3C-silicon carbide, Cd_C, charge +1, 3 unpaired electrons, no free-carrier scattering / PBEsol (partly with r²SCAN force constants) + T-matrix and Boltzmann transport (remark: the same calculation in r2SCAN missed its lab check on dopants that give free carriers; the defect's scattering is probably a little low; leaves out scattering by the defect's spin or reorientation; may not be converged in the phonon mesh; from a small supercell, whose images affect the defect strongly) / κ_lat(300 K) at a defect concentration of 1×10¹⁷ cm⁻³ 478 W/(m·K) / phonon thermal conductivity at 300 K and a defect density of 1 × 10¹⁸ cm⁻³ 461 W/(m·K) / lattice thermal conductivity at 300 K for a defect concentration of 1 × 10¹⁹ cm⁻³ 375 W/(m·K) / lattice thermal conductivity (LTC) with 1 × 10^20 defects/cm^3 at T = 300 K 166 W/(m·K)
aluminum nitride, Ag_Al, charge -2, no free-carrier scattering, 1e20 defects/cm³, averaged over directions / r²SCAN + T-matrix and Boltzmann transport (remark: this method missed its lab check on dopants that give free carriers) / κ_L (300 K, defect mass perturbation only) 148 W/(m·K)
zinc-blende Ge₀.₅Si₀.₅, Sn_Si, ordered model, neutral, 1e20 defects/cm³ / HSE06 (partly with r²SCAN force constants) + T-matrix and Boltzmann transport (remark: the same calculation in r2SCAN missed its lab check; the real, disordered material conducts heat much less well) / LTC at 300 K with a 20 nm boundary MFP 8.62 W/(m·K) / LTC at 300 K with a 100 nm boundary MFP 18.3 W/(m·K) / LTC at 300 K with a 1000 nm boundary MFP 32.2 W/(m·K)
β-Si3N4 (P63/m), Fe on Si's site, charge -2, 4 unpaired electrons, no free-carrier scattering, 1e20 defects/cm³, averaged over directions / HSE06 (partly with r²SCAN force constants) + T-matrix and Boltzmann transport (remark: the same calculation in r2SCAN missed its lab check on dopants that give free carriers; the defect's scattering is probably a little low; leaves out scattering by the defect's spin or reorientation; may not be converged in the phonon mesh; this method makes the pure crystal's conductivity far too high) / κ_L (300 K, defect IFC perturbation only) 84.6 W/(m·K)